Relaxed structures from a DFT study of one Br atom on free-standing monolayer h-BN with a six-atom hole (one ring) whose 6 rim atoms each carry one H

They can include metastable forms, forms that only their symmetry keeps from distorting, and reference structures, such as a clean host or a free molecule. Many lattices were held, and may come from another functional. Learned potentials proposed many of the starting structures, and made any amorphous part.

A sheet (33 B, 1 Br, 6 H and 33 N atoms, net moment 1 μB), relaxed in r2SCAN+rVV10:
73
Lattice="14.9898 0 0 -7.4949 12.9816 0 0 0 14" pbc="T T F"
H 13.524 0.885 5.638
H 7.527 11.272 5.639
H 5.842 12.028 5.647
N 11.261 0.747 5.764
B 10.009 1.466 5.85
B 12.491 1.478 5.759
N 6.277 9.38 5.766
B 5.021 10.084 5.799
B 7.525 10.081 5.761
N 4.975 11.527 5.769
B 3.748 12.289 5.799
N 8.767 0.74 5.901
N 10.016 2.904 5.879
N 12.512 2.898 5.865
B -1.223 3.628 5.948
B 8.767 3.624 5.919
B 11.263 3.626 5.888
N 8.77 5.064 5.922
N 11.267 5.065 5.918
B -2.472 5.788 5.933
B 7.521 5.782 5.921
B 10.019 5.785 5.919
N -2.471 7.229 5.942
N 5.023 7.224 5.904
N 7.522 7.223 5.882
N 10.019 7.226 5.92
B -3.719 7.948 5.935
B 3.773 7.942 5.905
B 6.273 7.937 5.853
B 8.771 7.943 5.892
N 1.278 9.393 5.933
N 3.773 9.384 5.856
N 8.765 9.388 5.869
B 2.523 10.112 5.885
N 2.517 11.558 5.856
B 1.268 12.279 5.904
N 6.274 0.739 6.003
B 5.028 1.461 6.048
B 7.519 1.461 5.955
N 5.026 2.903 6.035
N 7.521 2.902 5.954
N 0.024 2.959 6.037
B 3.779 3.626 6.048
B 6.273 3.623 5.984
N -1.226 5.071 5.951
N 1.279 5.07 6.015
N 3.776 5.066 6.005
N 6.273 5.064 5.955
B 0.027 5.787 5.98
B 2.525 5.787 5.994
B 5.024 5.783 5.957
N 0.028 7.231 5.966
N 2.525 7.228 5.953
B 1.276 7.949 5.953
B -1.222 7.95 5.958
N -3.717 9.386 5.953
N -1.22 9.392 5.967
B -4.966 10.11 5.952
B -2.47 10.112 5.981
B 0.027 10.113 5.953
N -4.921 11.524 6.04
N -2.465 11.555 6.016
N 0.026 11.556 5.952
B -1.222 12.277 5.994
N 3.777 0.743 6.098
B 2.553 1.475 6.144
H 0.023 1.953 6.067
N 2.531 2.901 6.098
B 1.274 3.628 6.058
H -5.793 12.026 6.071
B -3.717 12.273 6.059
H 1.52 0.878 6.222
Br 5.487 11.826 8.362

A sheet (33 B, 1 Br, 6 H and 33 N atoms, net moment 1 μB), relaxed in r2SCAN+rVV10:
73
Lattice="14.9898 0 0 -7.4949 12.9816 0 0 0 14" pbc="T T F"
N 8.769 9.369 5.544
B -4.961 10.091 5.547
B 7.524 10.064 5.54
H 7.522 11.26 5.509
N -4.915 11.508 5.535
H -5.786 12.011 5.526
N 3.778 0.728 5.604
N 6.276 0.723 5.61
B 5.031 1.446 5.611
B 7.52 1.445 5.632
B 2.554 1.459 5.646
N 5.028 2.887 5.619
N 7.523 2.886 5.628
B 3.782 3.61 5.638
B 6.275 3.608 5.617
B 8.768 3.609 5.645
N 3.778 5.05 5.626
N 6.275 5.048 5.607
N 8.772 5.048 5.622
B 2.528 5.772 5.633
B 5.026 5.769 5.606
B 7.523 5.767 5.601
B 10.021 5.768 5.627
N -2.469 7.21 5.622
N 0.029 7.213 5.629
N 2.527 7.212 5.612
N 5.025 7.21 5.592
N 7.524 7.208 5.58
N 10.022 7.208 5.595
B -3.717 7.93 5.595
B -1.22 7.933 5.618
B 1.277 7.932 5.616
B 3.774 7.93 5.599
B 6.274 7.925 5.578
B 8.774 7.925 5.572
N -3.714 9.368 5.571
N -1.219 9.374 5.602
N 1.276 9.374 5.612
N 3.772 9.37 5.602
N 6.278 9.37 5.568
B -2.467 10.095 5.586
B 0.028 10.095 5.613
B 2.523 10.092 5.622
B 5.02 10.09 5.6
N -2.461 11.538 5.587
N 0.029 11.539 5.622
N 4.972 11.51 5.641
B -3.712 12.257 5.575
B -1.218 12.26 5.608
N 8.768 0.723 5.656
H 1.518 0.861 5.659
B 9.998 1.454 5.722
N 2.534 2.884 5.671
N 10.017 2.887 5.687
B 1.28 3.614 5.707
B 11.265 3.61 5.711
N 11.269 5.047 5.665
N -1.223 5.055 5.694
N 1.282 5.056 5.666
B -2.47 5.771 5.662
B 0.029 5.772 5.664
N 2.518 11.536 5.655
H 5.843 12.014 5.681
B 3.766 12.24 5.709
B 1.273 12.259 5.651
N 11.264 0.725 5.794
H 0.034 1.942 5.823
N 0.031 2.947 5.779
N 12.515 2.885 5.772
B -1.218 3.616 5.756
B 12.505 1.47 5.873
H 13.527 0.86 5.958
Br 11.372 0.791 8.49

A sheet (33 B, 1 Br, 6 H and 33 N atoms, net moment 1 μB), relaxed in r2SCAN+rVV10:
73
Lattice="14.9898 0 0 -7.4949 12.9816 0 0 0 14" pbc="T T F"
H 13.465 0.871 5.728
H 7.484 11.225 5.705
H 1.495 0.865 5.929
B 12.456 1.458 5.965
B 7.49 10.059 5.95
N 11.235 0.728 6.099
B 2.525 1.459 6.09
N -0.007 2.941 6.104
N 12.478 2.884 6.065
B -1.256 3.611 6.09
B 1.242 3.608 6.141
B 11.232 3.608 6.146
N -1.258 5.055 6.117
B -2.504 5.77 6.142
B -0.006 5.77 6.143
N -2.502 7.211 6.147
B -3.751 7.93 6.14
B 8.74 7.925 6.138
N -3.748 9.367 6.115
N 6.247 9.367 6.09
N 8.736 9.365 6.052
B -4.997 10.089 6.078
B -2.503 10.093 6.142
B 4.991 10.093 6.139
N -4.953 11.507 6.084
H -5.83 12.003 6.118
B -3.749 12.256 6.133
B 3.741 12.26 6.143
N 3.746 0.726 6.158
N 6.243 0.72 6.219
N 8.738 0.721 6.205
B 4.997 1.443 6.212
B 7.49 1.442 6.225
B 9.985 1.445 6.17
H -0.016 1.934 6.159
N 2.5 2.883 6.162
N 4.994 2.885 6.233
N 7.49 2.884 6.238
N 9.985 2.885 6.18
B 3.746 3.608 6.211
B 6.243 3.606 6.242
B 8.738 3.605 6.215
N 3.744 5.049 6.217
N 6.241 5.047 6.235
N 8.739 5.047 6.212
N 11.236 5.048 6.167
N 1.247 5.052 6.154
B 2.494 5.77 6.186
B 4.992 5.767 6.221
B 7.49 5.766 6.211
B 9.989 5.768 6.185
N -0.004 7.212 6.159
N 2.494 7.211 6.182
N 4.992 7.209 6.199
N 7.49 7.207 6.173
N 9.989 7.208 6.163
B -1.253 7.932 6.153
B 1.244 7.932 6.172
B 3.742 7.932 6.179
B 6.242 7.926 6.163
N -1.253 9.374 6.16
N 1.244 9.374 6.177
N 3.741 9.37 6.159
B -0.005 10.095 6.174
B 2.495 10.096 6.17
N -2.497 11.538 6.154
N -0.004 11.538 6.185
N 2.489 11.538 6.162
N 4.949 11.512 6.177
H 5.823 12.017 6.223
B -1.252 12.259 6.188
B 1.244 12.258 6.183
Br 0.256 0.108 8.295

A sheet (33 B, 1 Br, 6 H and 33 N atoms, net moment 1 μB), relaxed in r2SCAN+rVV10:
73
Lattice="14.9898 0 0 -7.4949 12.9816 0 0 0 14" pbc="T T F"
H 11.891 1.79 5.728
Br 13.924 0.622 6.02
B 12.318 1.542 6.948
N 11.247 0.696 7.505
N 12.515 2.892 7.509
B 10.008 1.422 7.745
B -1.222 3.603 7.741
B 11.266 3.602 7.744
B 3.762 12.236 7.732
H 0.035 1.931 7.789
N 10.02 2.868 7.774
H 5.837 11.982 7.763
N 8.771 0.706 7.922
N 0.019 2.933 7.896
B 8.771 3.589 7.927
N -1.229 5.041 7.896
N 11.268 5.031 7.918
B -2.473 5.759 7.942
N 2.514 11.523 7.893
N 4.963 11.495 7.875
B 1.27 12.242 7.945
B 7.524 1.427 8.008
N 7.524 2.869 8.001
B 1.269 3.597 8.042
N 8.771 5.029 7.996
B 0.022 5.755 8.014
B 10.02 5.751 7.999
N -2.473 7.195 8.036
B 2.521 10.082 8.009
B 5.013 10.081 8.024
N 0.026 11.524 8.044
N 6.277 0.708 8.09
B 5.03 1.43 8.133
N 2.525 2.869 8.13
N 5.026 2.871 8.117
B 3.776 3.594 8.123
B 6.275 3.591 8.069
N 1.274 5.039 8.063
N 3.774 5.034 8.113
N 6.273 5.031 8.078
B 7.522 5.75 8.061
B 2.522 5.756 8.101
B 5.022 5.753 8.103
N 0.024 7.197 8.066
N 2.522 7.197 8.103
N 5.021 7.195 8.105
N 7.52 7.192 8.101
N 10.019 7.19 8.074
B -3.721 7.914 8.085
B -1.224 7.918 8.066
B 1.272 7.919 8.085
B 3.77 7.917 8.095
B 6.269 7.912 8.107
B 8.77 7.909 8.114
N -3.718 9.352 8.143
N -1.223 9.359 8.096
N 1.273 9.361 8.066
N 3.767 9.356 8.054
N 6.272 9.358 8.108
B -2.471 10.08 8.132
B 0.025 10.081 8.069
B -1.22 12.245 8.097
N 3.777 0.714 8.191
B 2.549 1.444 8.199
N 8.764 9.353 8.169
B -4.966 10.076 8.184
B 7.518 10.051 8.172
H 7.513 11.244 8.238
N -4.918 11.493 8.227
N -2.464 11.524 8.153
H -5.79 11.996 8.244
B -3.715 12.242 8.196
H 1.514 0.851 8.272
